First-principles data

aqueous [SiF3(OH)2]⁻, trigonal bipyramidal, singlet
functional: ωB97M-V/SMD//B3LYP-D4 with no outer waters
lowest Wiberg index of any silicon–fluorine bond: 0.48
highest Wiberg bond index (WBI) between Si and F: 0.57
Wiberg bond order of the Si–hydroxide bond: 0.70